- C16H10CdCl2N10S2 in P-1: r2SCAN+rVV10 average atomic basin volume of cadmium from Bader analysis 15.6 Å3, average atomic basin volume of carbon from Bader analysis 9.6 Å3, average atomic basin volume of nitrogen from Bader analysis 15.3 Å3, average atomic basin volume of hydrogen from Bader analysis 6.1 Å3, average atomic basin volume of sulfur from Bader analysis 31.7 Å3, average atomic basin volume of chlorine from Bader analysis 28.8 Å3
- LiSr3OsO6 in R-3c: r2SCAN mean atomic volume 13.7 A^3/atom